r²SCAN + T-matrix and Boltzmann transport predicts that a lithium-on-carbon substitution in 4H-CSi (4H polytype, C k site, charge state +1, off-site Li resembling an interstitial-vacancy pair, free-carrier scattering neglected, defect concentration 1×10²⁰ cm⁻³, directionally averaged) (remark: this method missed its lab check on dopants that give free carriers; the defect's scattering is probably a little low) has a lattice thermal conductivity at 300 K (with only the defect's force-constant change) of 139 W/(m K).